Computed values

According to PBE0-D3(BJ) on a saddle from the learned potential OrbMol-v2, the RuOF$_3$ + HF abstraction channel of the gas-phase H + RuOF$_4$ reaction (remark: not checked against measurements; DFT didn't confirm this saddle) has an E$_{elec}$(TS) − E$_{elec}$(separated reactants) on the doublet surface of 26.6 kJ mol⁻¹.

At the GGA-PBEsol level, Ti-site-substituted SrTiO$_3$ in the perovskite structure (6 Zr per 8 f.u.) (SG P21, 1 SQS cell, unstressed, pc axes a ≤ b ≤ c) (remark: not checked against measurements; omits the quantum motion that keeps real SrTiO3 non-polar; includes local shifts around the defects) shows a polar displacement parallel to a averaged over titanium sites of 0.000 Å, an average b-axis polar displacement of titanium atoms of 0.000 Å and a mean polar off-centring of titanium along the c axis of 0.142 Å.